Calculated properties

hydroxylated m-ZrO₂(1̄11) surface (4.5 bridging OH/nm²), tetrakis(dimethylamido)hafnium adsorbed on a full inhibitor layer of butanethiol (bound by BuSH + OH* → C4H9S* + H2O; 3.0 per nm²), lateral cell area: 1.33 nm² by r2SCAN+rVV10 (remark: not checked against measurements) => molecular adsorption energy (negative if bound) -1.01 eV
Cu (space group No. 225), (111) cleavage through a layer of substitutional Pt on Cu sites, 1 Pt per 4 primitive in-plane unit cells (planar density 4.52 × 10¹⁴ cm⁻²), electrically neutral cell, fracture plane between layers initially 2.06 Å apart by r2SCAN+rVV10 on r2SCAN geometries (remark: not checked against measurements) => relaxed work of separation (both faces together) 3.67 J/m²
amorphous InGaZnO₄ with a low mass density of 4.75 g cm⁻³, Zn atom (bonded to 4 O; 3.71 Å from the defect) at an O vacancy holding one H (charge +1; as H on metal; the missing O was bonded to 2 Ga and 1 Zn; nearest metals Zn at 2.0 Å, Ga at 2.5 Å, Ga at 3.3 Å, In at 3.6 Å and In at 3.7 Å) by r²SCAN (remark: not checked against measurements; a learned potential made the glass; includes a lasting rearrangement of the glass; without the cell's charged background, about 0.2 eV higher per unit of positive charge; with the core hole its sign may differ) => initial-state Zn 1s binding-energy shift (relative to its element's mean in the defect-free film) 0.25 eV, initial-state Zn 1s binding-energy shift (relative to the same atom without the defect) -0.17 eV
TiN(100) (clean surface), bis(ethylbenzene)molybdenum adsorbed on a full inhibitor layer of ethanol (bound by EtOH → C2H5O* + ½ H2; 6.7 per nm²), lateral cell area: 1.78 nm² by transition-state theory on r2SCAN+rVV10 (remark: not checked against measurements; its electronic state is in doubt; with estimated vibrations) => log10 of the rate constant of molecular desorption in s⁻¹ (150 °C) 11.8
polar orthorhombic (Pca21) HfO2 with Cd on 6.25% of the cation sites and compensating vacancies on 3.12% of the O sites, stress-free, one quasi-random Hf30Cd2O62 cell, uniform polarization reversal with oxygen crossing the cation planes, through Pbcm by r²SCAN (remark: not checked against measurements) => switching barrier 165.0 meV per formula unit, energy of the reversed state relative to the start, with the dopants left in place 0.1 meV per formula unit, spontaneous polarization (half the charge switched along c) 64.7 μC/cm²
alpha-quartz SiO₂, P–vacancy defect pair (P_Si–V_O), charge 0, spin 1/2, about C1 symmetry, nucleus: P with 3 O at 1.60 to 1.64 Å, part of the defect, 2.62 Å from the atom with the most spin by DD-PBE0 on HSE06 geometries => net spin on the atom (in its Voronoi cell) 0.283 electrons
gaseous V(OiPr), name: isopropoxovanadium by ωB97X-D3(BJ) => zero-point energy 2.666 eV
rhodium thermal ALD on the Rh(111) surface by alternating RhCl₃ and SiH₄ pulses, doses: 10 Pa for 2 s then 100 Pa for 10 s, with 5 s purges by a mean-field microkinetic model on RPBE//rev-vdW-DF2 (worse than guessing on published processes) (remark: this model missed its lab check; some by-products' volatility is assumed; unlimited, CVD-like growth from an endless supply of gas) => net Rh growth per cycle (300 °C) 54 atoms/nm², net Rh growth per cycle (400 °C) 970 atoms/nm²
the reaction CH3CHCH2* → CH2CHCH2* + H* on Si-terminated IrSi(011) (axes b < a < c) by optB88-vdW//rev-vdW-DF2 (remark: not checked against measurements) => reaction energy (each species adsorbed separately) -0.06 eV
pair of neutral O and W atoms in vacuum, lowest-lying state found, measured from the free-atom dissociation limit by scalar-relativistic LDA (remark: not checked against measurements; lacks spin-orbit coupling, which matters here) => interaction energy (1.4 Å apart) -6.083 eV, interaction energy (1.5 Å apart) -8.301 eV
gaseous PCl(OtBu), name: (tert-butoxo)chlorophosphorus by ωB97M-V//ωB97X-D3(BJ) (remark: not checked against measurements) => adiabatic electron affinity 1.10 eV
c-[C(C(CH₃)₂)CH(O)CHC(CH₂)CHCH] adsorbed on Ru(0001) by RPBE//rev-vdW-DF2 (remark: the same calculation in rev-vdW-DF2 missed its lab check) => formation energy (against CH4(g), H2O(g) and H2(g)) 11.81 eV
[12̄10](101̄4) STGB of hcp Ti by r²SCAN (remark: not checked against measurements; r2SCAN puts another bulk phase lower; may depend on the cell's size) => work of separation to the crystal's plain, relaxed faces 3.55 J/m²
reaction C6H6* → cyclo[CCHCHCHCHCH]* + H* on Si-terminated C54-TiSi2(111) precovered with 18.4 Si per nm², simulation cell of 1.36 nm² in the surface plane by RPBE//rev-vdW-DF2 (remark: not checked against measurements; the surface itself rearranges; the layer rearranges into a lower form than its reference; an adsorbed state may be short-lived; the layer is metastable) => reaction energy (each species adsorbed separately) -1.34 eV
Zr₂Al₂O₇ (amorphous), reaction Zr-O + HF → Zr-F + H-O of one molecule with one Zr-O bond, at one 2.03 Å bond picked for a low transition state, with the attacked Zr bonded to 7 O, and the leaving O to 1 Al and 2 Zr at angles of 104° and 129° to the bond, in the product by r2SCAN+rVV10 (remark: a learned potential made the glass; other bonds change too; the molecule falls apart with no barrier; the attacked bond doesn't fully break) => Bader charge of the attacked Zr 2.67 e, Bader charge of the leaving O -1.46 e, Bader charge of the molecule's F -0.87 e, Bader charge of the transferred H 0.66 e
gas-phase dissociative ionization e⁻ + La(iPrCp)3 → La(iPrCp)2 + iPrCp⁺ (rearranged) + 2 e⁻ by PBE0-D3(BJ)//ωB97X-D3(BJ) (remark: not checked against measurements) => thermochemical threshold energy at 0 K 11.12 eV
diamond cubic Si (space group No. 227), C–N defect pair (C_Si–Nᵢ), charge 0, spin 1/2, about C1 symmetry, nucleus: Si with 4 Si at 2.36 to 2.44 Å, 5.74 Å from the atom with the most spin by r2SCAN on HSE06 geometries => net spin on the atom (in its Voronoi cell) 0.048 electrons
gas-phase dissociative ionization e⁻ + TaCl2(OEt) → TaCl2⁺ + OEt + 2 e⁻ by PBE0-D3(BJ)//ωB97X-D3(BJ) (remark: not checked against measurements; a structure keeps a stray imaginary mode) => thermochemical threshold energy at 0 K 12.59 eV
gas-phase dissociative ionization e⁻ + Si(OMe)3(StBu) → Si(OMe)2(StBu) + OCH3⁺ (rearranged) + 2 e⁻ by B2GP-PLYP-D3(BJ)//ωB97X-D3(BJ) (remark: not checked against measurements) => thermochemical threshold energy at 0 K 12.33 eV
CH₃NH* -> CH₂NH* + H* on δ-Ni₂Si(100) with Ni termination, in the b < a < c setting by harmonic transition-state theory on r2SCAN+rVV10//rev-vdW-DF2 (remark: the same calculation in rev-vdW-DF2 missed its lab check on barriers) => log10 of the forward rate constant in s⁻¹ (200 °C) 4.7, log10 of the forward rate constant in s⁻¹ (300 °C) 6.1, log10 of the forward rate constant in s⁻¹ (400 °C) 7.1, log10 of the backward rate constant in s⁻¹ (300 °C, per site at unit coverages) 9.4
gas-phase reaction SiCl3(NiPr2) → SiHCl3 + iPrN=CMe2 by r2SCAN-D4//PBE0-D3(BJ) (remark: not checked against measurements) => activation enthalpy at 298 K (one step) 253.3 kJ/mol
reaction CuCl* + Al* → AlCl* + Cu* on Al-terminated θ-CuAl2(001) by r2SCAN+rVV10//rev-vdW-DF2 (remark: this method puts whole depositions too far uphill; the surface itself rearranges) => reaction energy (each species adsorbed separately) 0.19 eV
gas-phase dissociation WCl5(NHMe2)⁺ → WCl5 + HNMe2⁺ by ωB97M-V//ωB97X-D3(BJ) (remark: not checked against measurements; far from the other functionals) => dissociation energy at 0 K 1.32 eV
gas-phase dissociative electron attachment e⁻ + GaHMeCl → GaHCl⁻ + CH3 by B2GP-PLYP-D3(BJ)//ωB97X-D3(BJ) (remark: not checked against measurements) => thermochemical threshold energy at 0 K 1.26 eV
the gas-phase dissociative electron attachment e⁻ + BiPh3 → BiPh2 + Ph⁻ by PBE0-D3(BJ)//ωB97X-D3(BJ) (remark: not checked against measurements) => thermochemical threshold energy at 0 K 1.70 eV
4H-SiC (space group No. 186), Si–vacancy defect pair (Si_C–V_C), 4H polytype, charge -1, spin 1/2, on the quasi-cubic site of C and the quasi-cubic site of C, about C1 symmetry, nucleus: C with 4 Si at 1.86 to 1.92 Å, 4.77 Å from the atom with the most spin by r2SCAN on HSE06 geometries => net spin on the atom (in its Voronoi cell) 0.028 electrons
hydroxylated m-HfO₂(1̄11) slab with 2.3 singly coordinated and 2.3 bridge-bonded OH groups per nm² of surface, O atom (in C9H24HfN3O3; bonded to O and C, and to Hf of the surface) of the adsorbed product of the step O-Hf(NEtMe)3* + O3 → O-Hf(NEtMe)2(NMeCHMe-OOOH)* (earlier: Hf(NEtMe)4 binds at O-H and loses NEtMe as HNEtMe), surface coverage 0.76 nm⁻² by PBEsol ΔSCF on r2SCAN+rVV10 geometries (remark: not checked against measurements; the product may have lower forms; less sure, as electrons probably drifted into a level that the hole pulls down) => core-level O 1s binding-energy shift (relative to O bonded to O in gaseous O3) -3.49 eV
[Y(H₃SiO₄)(H₂O)₇]2+ (solvent: water), dodecahedral, singlet, ligand bound by 1 O, protonated at O ×3; ligand, in any protonation state: silicate by B3LYP-D4/C-PCM with 12 explicit outer waters => mean bond length from Y to the ligand's O 2.252 Å, mean bond length from Y to water 2.458 Å, number of hydrogen bonds donated to the outer waters 13, number of hydrogen bonds accepted from the outer waters 7
polar orthorhombic (Pca21) Hf0.5Zr0.5O2 with Y on 12.5% of the cation sites and W on 6.25% of the cation sites, stress-free, one quasi-random Hf13Zr13Y4W2O64 cell, single domain, axis 1 the long one and 3 along the polarization as counted from fluorite by HSE (remark: not checked against measurements) => elastic constant C44 83 GPa, elastic constant C55 65 GPa, elastic constant C66 104 GPa
CH2CHCC adsorbed on Mo(111) by rev-vdW-DF2 (remark: this method missed its lab check) => formation energy (against CH4(g) and H2(g)) 2.92 eV
PtF3 adsorbed on Si-terminated PtSi(011) (axes b < a < c) by rev-vdW-DF2 (remark: some starts fell apart, so it may be short-lived) => shortest bond from adsorbate Pt to surface Si 2.28 Å, shortest bond from adsorbate Pt to surface Pt 2.78 Å, shortest bond from adsorbate F to surface Si 1.67 Å, longest Pt-F bond length within the adsorbate 2.33 Å
dissociation of adsorbed CH₃CCHCCH into adsorbed CH₂CCHCCH and H on the Al/Co-terminated CoAl(110) surface by rev-vdW-DF2 => C-H distance in the transition state (breaking bond) 1.55 Å, magnitude of the transition state's imaginary frequency (rigid slab) 847 cm-1, net Bader charge on the adsorbate in the transition state -1.92 e, zero-point correction to the forward barrier -0.14 eV